Calculated properties

1. AlGaP2 (R3m), (11-20) face, top layer AlGaP2, then AlGaP2: DFT-r2SCAN lowest empty surface level below the bottom of the conduction band 0.42 eV, scalar surface stress ½ Tr f (positive if tensile) 0.6 N/m